Computed values

* CsRbSn2I6 [Fm-3m], temperature: 300: PET-OMAD, anharmonic (SCPH), static frequency at 300 K, on a structure that the potential relaxed and DFT didn't static frequency of the lowest optical mode at Γ at 300 K by SCPH in a learned potential -14 cm⁻¹
* BaCu$_2$Te$_2$ [Pnma], temperature: 300: PET-MAD, anharmonic (SCPH), static frequency at 300 K, on a structure that the potential relaxed and DFT didn't static frequency of the lowest optical mode at Γ at 300 K by SCPH in a learned potential 35 cm⁻¹
* Bi$_2$Ni$_5$O$_{12}$ [C2/m], temperature: 300: PET-OMat, anharmonic (SCPH), static frequency at 300 K (on a structure that the potential relaxed and DFT didn't) static frequency of the lowest optical mode at Γ at 300 K by SCPH in a learned potential 73 cm⁻¹
* potassium thioantimonate [I$\bar{4}$3m], temperature: 300: PET-MAD, anharmonic (SCPH), static frequency at 300 K, on a structure that the potential relaxed and DFT didn't static frequency of the lowest optical mode at Γ at 300 K by SCPH in a learned potential 59 cm⁻¹